DFT results

FeSi2 in Cmce by r²SCAN -> heat of formation -0.3 eV/atom; vs measured: formation enthalpy -81.9 kJ/mol, or -0.283 eV/atom
RbYSe2O6 in Pnma by r²SCAN+rVV10 -> heat of formation -2.0 eV/atom
Ir3ScB in Pm-3m by r²SCAN -> heat of formation -0.7 eV/atom
FeWB in Pnma by r²SCAN -> heat of formation -0.3 eV/atom
Lu3Rh2In3 in P-62m by r²SCAN -> heat of formation -0.8 eV/atom
Sn3PtSr3 in C2/m by r²SCAN -> heat of formation -0.8 eV/atom
ZrBa6S8 in Fm-3m by r²SCAN -> heat of formation -2.3 eV/atom
ThYN2 in P4/mmm by r²SCAN -> heat of formation -1.8 eV/atom